## Zr3WOs3Si2 (P-62m, hexagonal)
r²SCAN results
net spin moment: 0.00 Bohr magnetons per atom

## ZnCo2MnO4 (Pmc2_1, orthorhombic)
r²SCAN+U results
net spin moment: 0.12 Bohr magnetons per atom

## V2Ni (P4/nmm, tetragonal)
r²SCAN results
net spin moment: 0.00 Bohr magnetons per atom

## CrAu5 (C2/m, monoclinic)
r²SCAN results
net spin moment: 0.00 Bohr magnetons per atom